monoclinic KBiF4 (space group P2_1/m)
functional: DFT-HSE06
theoretical least direct gap: 6.52 eV